I-42d ZnSnP2(110) on P-4m2 InGaP2(100) [zincblende (110)] by r2SCAN+rVV10 (remark: not checked against measurements) -> VBO (film − the substrate) 0.06 eV, CBO (film − the substrate) -0.03 eV
MgAl2O4(111)/BaZnO2(0001) stack by r2SCAN+rVV10 with HSE06 band edges -> VBO (film − the substrate) -0.56 eV, CBO (film − the substrate) 2.73 eV